Computed values

| formula | space group | system | functional | remark | maximum zone-center phonon frequency (no LO-TO splitting) [cm⁻¹] |
|---|---|---|---|---|---|
| CaPdAg4 | F-43m | +1% biaxial strain in the (111) plane, other dimensions held | PBEsol | without LO-TO splitting | 258 |
| rhombohedral ZnCrF6 | R-3, #148 | - | PBEsol | without LO-TO splitting | 628 |